DFT results

## OH-covered amorphous Al2O3 (7.2 nm⁻²), etch step HBr(g) → Br (held as an anion, near the surface but with no covalent bond to it) + H (on 1 OH) (HBr splitting its H-Br bond, starting over Al and O), 1.11 nm² cell
r2SCAN+rVV10 results
remark: not checked against measurements; one patch of a glass that a learned potential made; the surface is metastable, as it has a lower form
adsorption energy before reaction (negative if bound): -0.52 eV
reaction energy (from the separated reactants to the product): -0.57 eV
energy of the same dissociation (from the separated reactants to its lowest product found, which may be bonded otherwise than in the equation): -1.12 eV

## clean Si(001)-2×1 with rebonded SB steps, reaction BH3(g) → BH2* + H* (dissociative adsorption) at the two atoms of the upper terrace's last dimer (bare Si and bare Si), 4.73 nm² cell
HSE06-D3(BJ)//r2SCAN+rVV10 results
remark: not checked against measurements; the steps were kept buckled, though a level form with spins is lower in some methods
adsorption energy before reaction (negative if bound): -2.12 eV
reaction energy (from the separated reactants to the product): -2.03 eV

## Si0.5Ge0.5(100)-(2×1) with its dimer atoms each bearing one Cl, etch step Cl2(g) → 2 Cl (together on the site's own Si), with the surface's Ge-Si (the named bond) and Si-Cl parted (the first reaction of Cl2 near the Si-Ge back bond of (*Ge)(*Si)SiCl2; once the site has reacted with 1 Cl2), 1.22 nm² cell
r2SCAN+rVV10 results
remark: not checked against measurements; includes the strain of a crowded layer; one random arrangement of the alloy
adsorption energy before reaction (negative if bound): -0.21 eV
reaction energy (from the separated reactants to the product): -2.21 eV

## amorphous SiO2 with 4.1 Si-CH3 per nm², etch step (*O)3Si(CH3) + H2O(g) → (*O)3Si(OH) + CH4(g) (H2O replacing CH3), at the Si that starts bonded to O at 1.61, O at 1.64, O at 1.66 and C at 1.84 Å, whose 1.84 Å bond breaks, 1.45 nm² cell
rev-vdW-DF2//r2SCAN+rVV10 results
remark: not checked against measurements; one patch of a glass that a learned potential made; one site of one small amorphous model
adsorption energy before reaction (negative if bound): -0.38 eV

## ruthenium (0001) surface with a quarter monolayer of oxygen adsorbed at hcp sites in a (2×2) pattern, reaction NH3 → NH2* + H* (dissociative adsorption), 1.01 nm² cell
r2SCAN+rVV10 results
remark: not checked against measurements
adsorption energy before reaction (negative if bound): -1.64 eV
reaction energy (from the separated reactants to the product): -0.47 eV
reaction energy (from the separated reactants to the product, at the best site found): -1.10 eV

## clean (0001) face of beta-Si3N4, etch step *NH + HBr(g) → Br (on 1 Si) + *NH-H (HBr splitting its H-Br bond; once the site has reacted with 1 HBr), 1.50 nm² cell
RPBE//r2SCAN+rVV10 results
remark: not checked against measurements; the surface is metastable, as it has a lower form
adsorption energy before reaction (negative if bound): -0.22 eV
reaction energy (from the separated reactants to the product): -1.27 eV

## H-covered AlN(000-1) surface, reaction SiH4(g) + H* → SiH3* + H2(g) (exchange with a surface group; the molecule's H atom bonds to the surface group's H atom, and the rest of the molecule stays on the surface) at a surface N atom, H on three top atoms in four, 1.00 nm² cell
r2SCAN+rVV10 results
remark: not checked against measurements
adsorption energy before reaction (negative if bound): -0.36 eV
reaction energy (from the separated reactants to the separated products): -0.31 eV
reaction energy (from the separated reactants to the adsorbed products, before desorption): -0.41 eV
desorption energy of the gaseous product: 0.10 eV

## bare amorphous HfO2 surface, etch step HBr(g) → Br (on 1 Hf) + H (on 1 O) (HBr splitting its H-Br bond, starting over Hf and O), 1.19 nm² cell
r2SCAN+rVV10 results
remark: not checked against measurements; one patch of a glass that a learned potential made
adsorption energy before reaction (negative if bound): -0.45 eV
reaction energy (from the separated reactants to the product): -2.26 eV

## 2×1-reconstructed Ge(001), otherwise Cl-terminated, reaction AsH3(g) → AsH2* + H* (dissociative adsorption) at the two atoms of one dimer (bare Ge and bare Ge), 2.56 nm² cell
HSE06-D3(BJ)//r2SCAN+rVV10 results
remark: not checked against measurements
adsorption energy before reaction (negative if bound): -1.43 eV
reaction energy (from the separated reactants to the product): -2.06 eV

## clean Si0.75Ge0.25(001)-2×1, strained to the lattice of Si (−1.0%), reaction SiH3CH3(g) → SiH2CH3* + H* (dissociative adsorption) at the two atoms of one dimer (bare Si and bare Si), 2.36 nm² cell
r2SCAN+rVV10 results
remark: not checked against measurements; one random arrangement of the alloy
adsorption energy before reaction (negative if bound): -0.67 eV
reaction energy (from the separated reactants to the product): -2.28 eV

## MgF2 surface with (110) orientation, ligand transfer F* + SiCl2(CH3)2 → Cl* + SiFCl(CH3)2, which hands Cl to a top Mg atom (originally bonded to 5 F), 1.58 nm² cell
r2SCAN+rVV10 results
remark: not checked against measurements
adsorption energy before reaction (negative if bound): -1.05 eV
reaction energy (from the separated reactants to the adsorbed products, before desorption): -0.96 eV

## LaF3 surface with (0001) orientation, ligand transfer F* + AlCl(CH3)2 → CH3* + AlFCl(CH3), which hands CH3 to a top La atom (originally bonded to 9 F), 1.33 nm² cell
RPBE//r2SCAN+rVV10 results
remark: not checked against measurements
adsorption energy before reaction (negative if bound): -0.65 eV
reaction energy (from the separated reactants to the separated products): 1.20 eV
reaction energy (from the separated reactants to the adsorbed products, before desorption): 1.28 eV
desorption energy of the gaseous product: -0.09 eV